DFT results

HSE06 hybrid DFT gives Cu4Ti (No. 87) (+4.5% biaxial strain in the (001) plane) an electronic density of states near the Fermi level (within about 0.2 eV) of 0.238 states/eV per atom.